Calculated properties

TiMoN (space group I41md) / SevenNet-l3i5 (machine-learned potential) (remark: without LO-TO splitting) / ω$_{max}$(Γ) 572 cm-1
MgAl2ZrO6 (space group R32), at 1.5 GPa / DFT (PBE) / relative volume change -0.793 %
Zn$_{2}$SnGeO$_{6}$ (space group R3), +0.8% (0001) biaxial strain / DFT (PBEsol) / m$_{e}$* 0.19 m_e
ZnGeAs$_{2}$ (space group R3m) / DFT (PBEsol) (remark: doubtful: it includes the strain energy of another functional's geometry) / heat of formation -0.05 eV/atom; vs lab value: ZnGeAs2 (I-42d): formation enthalpy -73.2 kJ/mol, or -0.19 eV/atom
Ga2NP (space group P-6m2) / r²SCAN+D3(BJ) / density 4.369 g/cm^3 / average nearest-neighbor distance ⟨d$_{NN}$⟩ 2.088 Å / lattice parameter a 3.616 Å / average distance from the Ga site to its 3 nearest neighbors 2.088 Å
ordered Ga$_{0.5}$Al$_{0.5}$N (space group Cm), biaxially strained by -3.6% in the (100) plane, cell otherwise fixed / HSE06@PBE / computed direct band gap 4.579 eV
hcp Sn (space group P6$_{3}$/mmc) / r2SCAN meta-GGA / density of states within about 0.2 eV of the Fermi energy 0.491 states/eV per atom / mean carrier speed at the Fermi energy 12.99 10⁵ m/s / E − E(diamond structure) 243.4 meV/atom
BaCaYPO$_{6}$ (space group F-43m) / PBE0@PBE / computed direct band gap 7.125 eV